First-principles data

1. Ca2ZnWO6 (P21/c): LDA E_form -2.86 eV per atom
2. Bi4PO4Cl (C2/m), (010) surface, 7.7 Å film: PBEsol electron affinity 3.55 eV